Simulation summary

DFT (PBEsol) run on Bi2TaVO8 (P2/c), 2/2 superlattice finished: heat of formation = -2.1 eV per atom
r2SCAN+SOC run on LaCuAu2 (Cmcm) (remark: doubtful: it includes the strain energy of another functional's geometry) finished: heat of formation = -0.6 eV per atom
DFT (PBEsol) run on Pt2AuZn (P4/mmm) finished: heat of formation = -0.3 eV per atom
MACE-MPA-0 (machine-learned potential) run on HfCuGa (P63/mmc) finished: heat of formation = -0.4 eV per atom
PET-OMat-S (machine-learned potential) run on CoPdGe2 (Pmc21), 1/1 superlattice finished: heat of formation = -0.3 eV per atom
DFT (r2SCAN) run on Cu2SiGeAs2S2 (R3m), 2/2 superlattice finished: heat of formation = -0.3 eV per atom
DFT (PBEsol) run on Ir2Sn2SeS (Pc), 2/2 superlattice finished: heat of formation = -0.5 eV per atom
rev-vdW-DF2 run on TaNbSe2S2 (Pm), 2 + 2 superlattice (remark: doubtful: it includes the strain energy of another functional's geometry) finished: heat of formation = -1.0 eV per atom
hybrid DFT (HSE06) run on Nb2Ir3Ru3 (P-6m2), 1 + 1 superlattice (remark: doubtful: it includes the strain energy of another functional's geometry) finished: heat of formation = -0.5 eV per atom
SevenNet-l3i5 (machine-learned potential) run on NbCuNi (Pma2), 2/2 superlattice finished: heat of formation = -0.1 eV per atom
WC run on Ca2Ni3CuSiGe (P3m1), 1/1 superlattice (remark: doubtful: it includes the strain energy of another functional's geometry) finished: heat of formation = -0.5 eV per atom
OFR2 run on RbScSe2 (R3m) (remark: doubtful: it includes the strain energy of another functional's geometry) finished: heat of formation = -1.7 eV per atom
DFT (PBEsol) run on Sr2Sb2O4BrCl (Pm), 1/1 superlattice finished: heat of formation = -2.1 eV per atom
BEEF-vdW run on CoSeS (Pmn21) finished: heat of formation = -0.3 eV per atom
MS0 run on CrAu5 (Cmmm) (remark: doubtful: it includes the strain energy of another functional's geometry) finished: heat of formation = 0.0 eV per atom
MS-B86bl run on AuCO3 (R-3c) (remark: doubtful: it includes the strain energy of another functional's geometry) finished: heat of formation = -0.4 eV per atom
MACE-MPA-0 (machine-learned potential) run on TaW2 (Fd-3m) finished: heat of formation = 0.0 eV per atom
hybrid DFT (HSE06) run on Ir3Ge2 (P-3m1) (remark: doubtful: it includes the strain energy of another functional's geometry) finished: heat of formation = -0.3 eV per atom
PET-OMat-S (machine-learned potential) run on HfNb2 (Cmcm) finished: heat of formation = 0.1 eV per atom
DFT (PBEsol) run on Rh2SnSiS2 (P21), 2/2 superlattice finished: heat of formation = -0.6 eV per atom
MACE-MPA-0 (machine-learned potential) run on Ba2SrMgSe4 (P2/m) finished: heat of formation = -1.8 eV per atom
WC run on Hf2Au2InGa (R3m), 1 + 1 superlattice finished: heat of formation = -0.5 eV per atom
PET-OMAD-S+D3(BJ) (machine-learned potential) run on CsKRbAu3As2 (R3m), 1/1 superlattice finished: heat of formation = -0.4 eV per atom
PET-MAD-S 1.6 (machine-learned potential) run on LuScSe2 (P-6m2), 2 + 2 superlattice finished: heat of formation = -1.8 eV per atom